Simulation summary

With DD-PBE0, we obtain for oxygen vacancy (V_O) in amorphous indium antimony oxide with In:Sb = 5:1 (electron chemical potential at the CBM, 10 sampled sites that can bind excess electrons) (remark: a learned potential made the glass; not checked against measurements) a share of sites most stable in charge state 0 of 50 % and a share of sites most stable in charge state +2 of 50 %.

Calculations on an O vacancy in amorphous In-Ga oxide (In:Ga = 3:1) (28 sampled sites that can trap electrons, Fermi level at the conduction band minimum) with hybrid DFT (HSE06) (remark: a learned potential made the glass; not checked against measurements) yield a share of sites most stable in charge state 0 of 11 %.